Simulation summary

With HSE06, we obtain for an O vacancy holding one H (charge 0; as H on metal; the missing O was bonded to 1 In and 2 Ga; nearest metals Ga at 2.0 Å, Ga at 2.3 Å, In at 2.4 Å, In at 2.7 Å and In at 3.5 Å) in amorphous In-Ga oxide (In:Ga = 1:1) (remark: not checked against measurements; a learned potential made the glass; a separate and much higher structure than the next lower charge's) an energy above the average of the two neighbouring charge states (positive values indicate a form that is never stable) of 2.38 eV.
Calculations on an O vacancy (charge +1; the missing O was bonded to 3 Ga; nearest metals Ga at 1.9 Å, Ga at 2.2 Å, Ga at 3.1 Å, Ga at 3.1 Å and Ga at 3.2 Å) in Ga2O3 in the amorphous phase with HSE06 (remark: not checked against measurements; a learned potential made the glass) yield an energy above the average of the two neighbouring charge states (positive values indicate a form that is never stable) of 0.19 eV.
Calculations on an O vacancy holding one H (charge 0; as H on metal; the missing O was bonded to 3 In; nearest metals In at 1.8 Å, In at 2.3 Å, In at 2.3 Å, Zn at 3.1 Å and In at 3.5 Å) in In-Zn-O in the amorphous phase (In:Zn at. ratio 2:1) with HSE06 (remark: not checked against measurements; a learned potential made the glass; it may ionize in a larger cell) yield an energy above the average of the two neighbouring charge states (positive values indicate a form that is never stable) of 1.65 eV.
Calculations on an O vacancy holding one H (charge 0; as H on metal; the missing O was bonded to 2 In and 1 Ga; nearest metals Ga at 1.6 Å, In at 1.7 Å, Ga at 3.3 Å, In at 3.4 Å and Zn at 3.5 Å) in amorphous multicomponent oxide with In, Ga and Zn cations in a mole ratio of 2:1:2 with HSE06 (remark: not checked against measurements; a learned potential made the glass; it may ionize in a larger cell) yield an energy above the average of the two neighbouring charge states (positive values indicate a form that is never stable) of 1.13 eV.
With HSE06, we obtain for an O vacancy (charge +1; the missing O was bonded to 3 Ga; nearest metals Ga at 1.6 Å, Ga at 1.8 Å, Ga at 2.1 Å, In at 3.1 Å and Ga at 3.6 Å) in In-Ga-O in the amorphous phase (In:Ga at. ratio 1:2) (remark: not checked against measurements; a learned potential made the glass; it may ionize in a larger cell) an energy above the average of the two neighbouring charge states (positive values indicate a form that is never stable) of 1.75 eV.
Calculations on interstitial H (charge 0; as H on metal; nearest metals Zn at 1.7 Å, Ga at 2.4 Å, Zn at 2.5 Å, Ga at 2.8 Å and In at 3.0 Å) in a-InGaZnO4 (cooling rate 270 K/ps) with HSE06 (remark: not checked against measurements; a learned potential made the glass; the structure isn't a minimum in HSE06) yield an E(q) − ½[E(q−1) + E(q+1)], positive when this form is never stable, hydride only at -1 of 2.03 eV.
Calculations on interstitial H (charge 0; as H on metal; nearest metals Zn at 1.8 Å, Zn at 2.3 Å, Ga at 2.5 Å, Ga at 2.9 Å and Ga at 3.1 Å) in Ga-Zn-O in the amorphous phase (Ga:Zn at. ratio 5:1) with HSE06 (remark: not checked against measurements; a learned potential made the glass) yield an E(q) − ½[E(q−1) + E(q+1)], positive when this form is never stable, hydride only at -1 of 1.97 eV.
Calculations on an O vacancy holding one H (charge 0; as H on metal; the missing O was bonded to 2 Ga and 1 Zn; nearest metals Ga at 1.7 Å, Ga at 1.9 Å, Zn at 2.0 Å, Zn at 3.1 Å and Ga at 3.3 Å) in Ga-Zn-O in the amorphous phase (Ga:Zn at. ratio 2:1) with HSE06 (remark: not checked against measurements; a learned potential made the glass; it may ionize in a larger cell) yield an energy above the average of the two neighbouring charge states (positive values indicate a form that is never stable) of 0.31 eV.